When an O atom (bonded to 2 In, 1 Ga and 1 Zn; to 2 In and 1 Ga without the defect; 3.99 Å from the defect) at interstitial H (charge +1; as a hydroxyl; nearest metals Zn at 2.4 Å, In at 2.5 Å, Zn at 2.6 Å, Ga at 3.3 Å and Ga at 3.7 Å) in low-density amorphous InGaZnO4 (4.75 g/cm³) is calculated with LAK on r²SCAN geometries (remark: such values missed their lab check; a learned potential made the glass), the C_Q(¹⁷O) is 2.14 MHz.